Calculated properties

Q: What does r2SCAN+rVV10 give for the band of the O-H stretch of weakly hydrogen-bonded OH bonded to Si (the lower in wavenumber of 2 such; 3 modes per cell) at the reacting site before the step O-SiMe3* + WF6 → O-WF5* + SiMe3F (earlier: SiMe3(NMe2) binds at O-H and loses NMe2 as HNMe2) on hydroxylated α-cristobalite SiO2(101) (single silanols, 4.9 OH/nm²) (1.6 nm² supercell) (remark: not checked against measurements)?
A: The infrared intensity (per cell, field normal to the surface) is 48 km/mol.